Simulation summary

Crystal  Space group  System  Method  Remark  Result  observed
InAlO₃  C2/m  -  GGA-PBE  doubtful  hole effective mass (harmonic mean over directions) 6.153 mₑ  -
Zr2Ti2Te3Se5  -  sheet  PET-OMat-S (machine-learned potential)  -  formation energy per atom -1.05 eV atom⁻¹  -
WMoSe4  Pmma  sheet, 1 layer  LDA  -  hole effective mass (harmonic mean over directions) 0.528 mₑ  -
TaMoC₂  P6̄m2  -  r²SCAN  -  density of states N(E) averaged over approximately E_F ± 0.4 eV 0.507 states/eV per atom  -
Sb2Ge3O9  P63/m  sheet, 2 layers  LDA  -  ionisation energy 5.72 eV  -
AlInGa₂Zn₂O₈  C2/m  -  r²SCAN+D4  -  bulk modulus B 188 GPa  -
MoGeSi  Pmn21  (100) surface, 6.8 Å film  GGA-PBE  -  density of states N(E) averaged over approximately E_F ± 0.2 eV 0.383 states/eV per atom  -
Ti₆Ni₁₆Ge₇  Fm3̄m  molybdenum on the titanium site, 1 in 6  r²SCAN  -  density of states N(E) averaged over approximately E_F ± 0.4 eV 0.686 states/eV per atom  -
BiAs  R3m  (11-20) surface, 8.4 Å film  GGA-PBE  -  ionisation energy 4.42 eV  -
Sb₆Se₂Te₇  C2/m  neutral interstitial antimony, 30-atom cell, from the pure elements  PET-OMat-S+D3(BJ) (machine-learned potential)  -  defect formation enthalpy ΔH_f 1.53 eV  -
4H-Ag(0001) surface  P6₃/mmc  4.7 Å film  GGA-PBEsol  -  E_surf 1.00 J m⁻²  Ag (Fm-3m): mean surface energy 1.1 J/m² (at the melting point)
SnSi₃(112̄0) surface  R3m  8.1 Å film, hydrogen-capped  r²SCAN  -  computed electronic band gap 1.37 eV  -
KMnBi  P4/nmm  neutral Bi-on-Mn antisite, 24-atom cell  optB88-vdW  -  net spin magnetic moment per cell 4.003 μB; maximum local spin moment 4.123 μB  -
Pt₂GeSi(100) surface  Pmn2₁  3.7 Å film  GGA-PBE  -  density of states N(E) averaged over approximately E_F ± 0.2 eV 0.486 states/eV per atom  -
Hf₅NbC₆  C2/m  -  BLYP  doubtful: it includes the strain energy of another functional's geometry  formation energy per atom -1.00 eV atom⁻¹  -
FeB-type MnB  Pnma  -  GGA-PBEsol  -  magnetization M 0.89 Bohr magnetons per atom  saturation moment per atom 0.96 μB